DFT results

a shorted capacitor of wurtzite Ga0.67Sc0.33N (0001) between Si-ended NiSi2(111) electrodes, 8 cation planes thick, ordered alloy with zigzag chains of the rarer cation, fluorite-type NiSi2 strained to fit the film, abrupt single-domain model, at the interface that the polarization points away from / r2SCAN+rVV10 (remark: not checked against measurements) / areal number density of film Sc to electrode Si contacts: 5.9 per nm² / shortest distance from a film scandium atom to an electrode silicon atom: 2.82 Å / average Sc–Si contact length (Sc in the film, Si in the electrode): 3.02 Å / areal number density of film Sc to electrode Ni contacts: 1.2 per nm² / shortest distance from a film scandium atom to an electrode nickel atom: 3.30 Å / average Sc–Ni contact length (Sc in the film, Ni in the electrode): 3.30 Å